Calculated properties

crystal  symmetry  system  theory  result  experimental value
C15 Ni2Pr  -  -  PBEsol  a 7.051 Å  a = 7.29 Å (C15 Laves (MgCu2 type))
AlInAs2  Amm2  Sn_In defect (8-fold site), 1 out of 12  r2SCAN  a 16.10 Å; cell length b 5.308 Å; unit cell dimension c 5.974 Å; mean distance between the dopant and its 8 nearest neighbours 3.073 Å; atomic volume change ΔΩ/Ω_0 0.246 %  -
Zr5S2Se8  P-1  Bi_S defect, 1 out of 4  r²SCAN+D3(BJ)  a 3.760 Å; cell length b 7.245 Å; unit cell dimension c 14.47 Å; mean distance between the dopant and its 3 nearest neighbours 3.017 Å; atomic volume change ΔΩ/Ω_0 1.140 %  -
PdYGe2  C2/m  -  r2SCAN  a 17.02 Å; cell length b 8.720 Å; unit cell dimension c 4.300 Å  -
K2NiF4-type Ca2SiO4  I4/mmm  W substituting for Si, 1 in 5  r2SCAN  a 3.647 Å; unit cell dimension c 11.70 Å; mean distance between the dopant and its 6 nearest neighbours 1.980 Å; atomic volume change ΔΩ/Ω_0 5.083 %  -
AgAt  F-43m  -  r2SCAN  a 6.762 Å; calculated density 6.828 g/cm³; average nearest-neighbor distance 2.928 Å; shortest interatomic contact 2.928 Å  -
SnRu2Cr  R-3m  -  r2SCAN  a 4.378 Å; unit cell dimension c 10.71 Å  -
TiZr7N8  P4/mmm  Hf_Zr defect (site 2 of 3), 1 out of 14  r2SCAN  a 6.429 Å; unit cell dimension c 4.551 Å; mean distance between the dopant and its 6 nearest neighbours 2.240 Å; atomic volume change ΔΩ/Ω_0 -0.236 %  -
Al2Ru3Mo  P4/mmm  Ge_Al defect, 1 out of 8  r2SCAN  a 2.993 Å; unit cell dimension c 9.196 Å; mean distance between the dopant and its 14 nearest neighbours 2.765 Å; atomic volume change ΔΩ/Ω_0 -0.119 %  -
TaBiO4  P-1  Zr_Ta defect (site 2 of 2), 1 out of 4  HSE06  a 5.519 Å; cell length b 7.735 Å; unit cell dimension c 7.768 Å; mean distance between the dopant and its 6 nearest neighbours 2.101 Å; atomic volume change ΔΩ/Ω_0 -0.815 %  -
HgCd2Se3  R3  Mg_Cd defect (site 2 of 2), 1 out of 8  r2SCAN  a 7.514 Å; unit cell dimension c 21.26 Å; mean distance between the dopant and its 4 nearest neighbours 2.584 Å; atomic volume change ΔΩ/Ω_0 -0.773 %  -
Ag2CaSiS4  I222  -  r2SCAN  a 6.802 Å; cell length b 7.119 Å; unit cell dimension c 7.010 Å; calculated density 4.032 g/cm³; average nearest-neighbor distance 2.324 Å; mean separation ⟨d⟩ between silver and its 2 closest neighbors 2.516 Å  -